First-principles data

Calculations on Cl substituting for Co at the coincidence interface of B20 CoSi(001) with Ti(0001) (substituting for Co 1.5 Å from the interface plane, towards the Ti, one solute atom per 1.15 nm², matched at 6:15 surface cells, rotated by 0°, Ti strained by 3.4% and -0.5%) with r2SCAN (remark: not checked against measurements; an idealized interface, with no sites tried inside the Ti; the partner has distorted; r2SCAN probably overstates its magnetism; the host has moments that may be an artifact; the interface was relaxed in a higher electronic state; an atom of the other material was displaced; the solute relaxes over 1 Å off that site) yield a segregation energy from substitutional solution in the CoSi bulk (negative when the solute is bound) of -7.03 eV.
With PBEsol, we obtain for Al-for-Co substitution at the CSL interface of B20 CoSi(001) and TiN(111) (Ti-terminated) (1.15 nm² of interface per solute atom, surface cell ratio 6:15, relative rotation 0°, residual TiN strain 1.5% / -2.4%) (remark: not checked against measurements; an idealized interface, with no sites tried inside the TiN; the interface was relaxed in a higher electronic state) a segregation energy at the most stable site, relative to a substitutional site in bulk CoSi (negative = favorable segregation) of -1.35 eV.